r2SCAN predicts that RhNbO4 [P21] has a ρ_calc of 6.41 g cm⁻³, a ΔE vs. competing phases of 9 meV atom⁻¹ and a cohesion energy of 5.93 eV atom⁻¹.

r2SCAN+rVV10 gives orthorhombic KPdIO5 [No. 74] a ρ_calc of 5.23 g cm⁻³ and a cohesion energy of 3.42 eV atom⁻¹.